Computed values

SrSnSb (space group P4/nmm) by r²SCAN+rVV10 -> real part of the dielectric function at 633 nm 4.9, imaginary permittivity ε″ at 633 nm 10
Sc2VFe3 (space group P63/mmc) by r2SCAN -> density of electronic states at εF 0.74 per eV per atom
Ca₂Pd₄AlSi₃ (space group P-4m2) by r2SCAN -> density of electronic states at εF 0.48 per eV per atom
BaRuZn₂In (space group P4/mmm) by r2SCAN -> spectral width of the indefinite-permittivity range 0.00 eV, interband ε2 averaged over 800–2500 nm 6.6